Calculations on substitutional La on the Ta site in amorphous TaN (arithmetic mean over sites) with DFT (r2SCAN) (remark: a learned potential made the glass) yield a Bader charge of La of 1.47 e, a Bader volume of La of 17.1 Å3, a m_La of 0.0 μB and a distance from La to its nearest neighbor of 2.35 Å.

With DFT (r2SCAN), we obtain for an interstitial La atom in a-SiO$_2$ with an OH:Si ratio of 1:6 (net charge +2, mean of per-cell minimum-energy sites) (remark: the glass is a bond-switching model; charge or spin leaves the guest in some cells) a Bader charge of La of 1.93 e and a total magnetic moment of 1 μB.

With DFT (r2SCAN), we obtain for C$_\text{La}$ in hexagonal La$_2$O$_3$ (space group P$\bar{3}$m1) (defect charge +1, O site with CN = 4, host d(O–La) = 2.37–2.45 Å) an average net Bader charge of 3 lanthanum atoms at a distance of 4.5 Å from the defect centre of 2.10 e, an average net Bader charge of 3 oxygen atoms at a distance of 4.7 Å from the defect centre of -1.40 e and an average net Bader charge of 2 oxygen atoms at a distance of 5.6 Å from the defect centre of -1.44 e.